| Formula | Symmetry | Case | experimental value | Functional | Result |
|---|---|---|---|---|---|
| Na7Li4Cu3SnTe9 | C2221 | - | - | HSEsol | magnetization M 0.0 μB/atom |
| Sc4NbS8 (scandium niobium sulfide) | R-3m | - | - | r2SCAN meta-GGA | cell volume per atom 21 A^3/atom |
| Mn3CoP3 (manganese cobalt phosphide) | Pnma | - | - | r2SCAN+rVV10 | largest site-resolved magnetic moment 3.41 Bohr magnetons; magnetization 0.00 T; modulus of the electron spin polarization P(EF) 0.00 %; lowest energy among non-FM spin configurations, referenced to FM -56 meV per magnetic atom |
| HfTe (hafnium telluride) | I41md | (116) slab | - | r2SCAN meta-GGA | E_surf 1.1 J m⁻² |
| In2SiO5 | Pnnm | - | - | r2SCAN meta-GGA | ΔEf -2.2 eV/atom |
| Sr4ON2 | P2/m | - | - | r2SCAN meta-GGA | largest site-resolved magnetic moment 0.25 Bohr magnetons; magnetization 0.00 T; modulus of the electron spin polarization P(EF) 0.00 %; lowest energy among non-FM spin configurations, referenced to FM -73 meV per magnetic atom |
| LiNi2O(PO4) | I41md | - | - | r2SCAN+U | largest site-resolved magnetic moment 1.69 Bohr magnetons; magnetization 0.00 T; lowest energy among non-FM spin configurations, referenced to FM -6 meV per magnetic atom |
| BaZrWN4 (barium zirconium tungsten nitride) | I-4 | - | - | r2SCAN meta-GGA | ρ 5.33 g cm⁻³; E_compound − E_competing phases 21 meV atom⁻¹; atomization energy per atom 6.15 eV/atom |
| CmSBr | Pmmn | - | - | r2SCAN+rVV10 | shear modulus of elasticity 14 GPa; Young's modulus 35 GPa |
| TaNb2N5 (tantalum niobium nitride) | C2/m | - | - | r2SCANh | ΔEf -1.1 eV/atom |
| MgZn4VO6 | C2/m | - | - | r2SCAN+U | cell volume per atom 10 A^3/atom |
| CdMnGeO4 (110) | P4122 | - | - | r2SCAN+U+rVV10 | E_surf 1.2 J m⁻² |
| CaH2 (calcium hydride) | Fm-3m | - | CaH2 (Pnma): formation enthalpy = -186.2 kJ/mol (298 K) | r2SCAN meta-GGA | ΔEf -0.6 eV/atom |
| Mg2MnNi3 | R-3m | - | - | r2SCAN meta-GGA | cell volume per atom 14 A^3/atom |
| HfTiMoAu | P4/nmm | - | - | r2SCAN meta-GGA | magnetization M 0.0 μB/atom |
| TiRu2O6 (titanium ruthenium oxide) | P42/mnm | - | - | r2SCAN+U | magnetization M 0.0 μB/atom |
| Zn2InO4 (zinc indium oxide) | P-1 | - | - | r2SCAN+rVV10 | magnetization M 0.0 μB/atom |
| Nb2SiO7 | P2 | - | - | r2SCAN+rVV10 | cell volume per atom 13 A^3/atom |
| CaAl5P3 | Pm | - | - | r2SCAN meta-GGA | ΔEf -0.6 eV/atom |
| CrMnFeC | Pna21 | (110) surface | - | r2SCAN meta-GGA | E_surf 2.2 J m⁻² |
| SrCuSF | P4/nmm | - | - | r2SCAN meta-GGA | shear modulus of elasticity 37 GPa; Young's modulus 95 GPa |
| PdScAlTe5 (palladium scandium aluminum telluride) | P3m1 | - | - | r2SCAN+rVV10 | ρ 5.96 g cm⁻³; E_compound − E_competing phases 14 meV atom⁻¹; atomization energy per atom 3.85 eV/atom; D(EF) 0.17 per eV per atom |
| marcasite-type NaO2 | - | - | - | r2SCANh | magnetization M 0.0 μB/atom |
| ScInHfS5 (scandium indium hafnium sulfide) | R-3m | - | - | r2SCAN+rVV10 | magnetization M 0.0 μB/atom |
| PON | Pnma | - | - | r2SCAN meta-GGA | cell volume per atom 9 A^3/atom |
| CaSc2O4 | Fd-3m | - | - | r2SCAN meta-GGA | ΔEf -3.7 eV/atom |
| V-Rh compound V4Rh | C2/m | (201) slab | - | r2SCAN meta-GGA | E_surf 3.0 J m⁻² |
| Hf-V-Os-Al compound HfVOsAl | F-43m | - | - | r2SCAN meta-GGA | magnetization M 0.5 μB/atom |
| KGaSe2 (potassium gallium selenide) | Cmc21 | spin-unpolarized | - | r2SCAN meta-GGA | cell volume per atom 37 A^3/atom |
| Sr5V6O18 | Cmmm | - | - | r2SCAN meta-GGA | ρ 5.19 g cm⁻³; E_compound − E_competing phases 67 meV atom⁻¹; atomization energy per atom 5.98 eV/atom; D(EF) 0.19 per eV per atom |
| Na2ZrS3 (sodium zirconium sulfide) | C2/m | - | - | r2SCANh | theoretical band gap 2.8 eV |
| CaZn3Fe8O16 (calcium zinc iron oxide) | I-42d | (100) slab | - | r2SCAN+U | E_surf 1.2 J m⁻² |